{"compound": "SiCl3N(C(CH3)(NCH3))(CH3) adsorbed on Ni/Si-terminated NiSi(111)", "method": "RPBE//rev-vdW-DF2", "remark": "the same calculation in rev-vdW-DF2 missed its lab check; a lower, chelated state may have been missed", "surface binding energy of the adsorbate, Eb (negative if bound) [eV]": 0.73, "formation energy w.r.t. CH4(g), NH3(g), SiH4(g), HCl(g) and H2(g) [eV]": 3.67}
{"compound": "H2 adsorbed on Ru(0001) precovered with 1.3 dmbd per nm²", "system": "1.59 nm² cell, dmbd: 2,3-dimethylbutadiene", "method": "RPBE//rev-vdW-DF2", "remark": "the same calculation in rev-vdW-DF2 missed its lab check on clean surfaces", "surface binding energy of the adsorbate, Eb (negative if bound) [eV]": -0.21}
{"compound": "B(OiPr)3 adsorbed on bare Cu(111)", "system": "coverage 0.67 per nm², intact", "method": "rev-vdW-DF2", "remark": "the same calculation in r2SCAN+rVV10 missed its lab check", "adsorption energy, negative when adsorption is favourable [eV]": -0.79}
{"compound": "Al(CH3)3 adsorbed on Al-terminated RuAl(100) precovered with 1.9 tmm per nm²", "system": "1.07 nm² cell, tmm: trimethylenemethane", "method": "RPBE//rev-vdW-DF2", "remark": "the same calculation in rev-vdW-DF2 missed its lab check on clean surfaces", "surface binding energy of the adsorbate, Eb (negative if bound) [eV]": -0.18, "adsorption energy relative to that on the clean surface (positive = destabilized) [eV]": 0.37}
{"compound": "PH3 adsorbed on bare Pd(111)", "system": "coverage 0.95 per nm², intact", "method": "RPBE", "remark": "the same calculation in r2SCAN+rVV10 missed its lab check", "adsorption energy, negative when adsorption is favourable [eV]": -1.04}
{"compound": "Al bearing 3 CH3CH(CH2)CH3 ligands, adsorbed on the mixed Al–Ir-terminated (110) facet of IrAl", "method": "optB88-vdW//rev-vdW-DF2", "remark": "the same calculation in rev-vdW-DF2 missed its lab check", "surface binding energy of the adsorbate, Eb (negative if bound) [eV]": -1.90, "formation energy w.r.t. Al(s) + CH4(g) + H2(g) [eV]": 5.68}
{"compound": "CH4 adsorbed on germanium (100)-(2×1) terminated with one Cl per dimer atom", "system": "intact molecule, surface coverage 0.78 nm^-2", "method": "HSE06-D3//r2SCAN+rVV10", "remark": "not checked against measurements", "adsorption energy, negative when adsorption is favourable [eV]": -0.12}
{"compound": "disilazane adsorbed on α-cristobalite SiO2(101) with 4.9 single silanols per nm²", "system": "coverage 0.61 per nm², intact", "method": "HSE06-D3//r2SCAN+rVV10", "remark": "the same calculation in r2SCAN+rVV10 missed its lab check", "adsorption energy, negative when adsorption is favourable [eV]": -0.70}
{"compound": "SiF4 adsorbed on a free sheet of graphene", "system": "coverage 0.77 per nm², intact", "method": "rev-vdW-DF2//r2SCAN+rVV10", "remark": "not checked against measurements", "adsorption energy, negative when adsorption is favourable [eV]": -0.21}
{"compound": "SiH3(NMe2) adsorbed on Si(111), with one Cl on each top Si atom", "system": "coverage 0.87 per nm², intact", "method": "RPBE-D3//r2SCAN+rVV10", "remark": "not checked against measurements", "adsorption energy, negative when adsorption is favourable [eV]": -0.32}
{"compound": "TiCl4 adsorption complex on clean Al(111)", "system": "intact molecule, surface coverage 0.91 nm^-2", "method": "RPA@PBEsol//r2SCAN+rVV10", "remark": "not checked against measurements", "adsorption energy, negative when adsorption is favourable [eV]": -1.30}
{"compound": "Br-precovered Mo(110) (6.2 Br per nm²) with adsorbed Si2H6", "system": "surface cell area 1.12 nm²", "method": "optB88-vdW//rev-vdW-DF2", "remark": "the same calculation in rev-vdW-DF2 missed its lab check on clean surfaces; an adsorbed state may be short-lived; only a state on top of the layer, and a chemisorbed one may have been missed; it may split as it lands", "surface binding energy of the adsorbate, Eb (negative if bound) [eV]": -0.45}